Computed values

r2SCAN on r2SCAN+rVV10 geometries gives a surface N atom (bonded to 2 H and Si; accepting an H bond from N, donating an H bond to N; level with the surface's top heavy atom; one of 6 alike) of NH2- and NH-covered beta-phase Si3N4(10-10) (4.5 and 4.5 per nm², respectively) an initial-state Bader charge of N (no core hole) of -1.63 e and a q_Bader(N) with the core hole (hole charge included) of -1.41 e.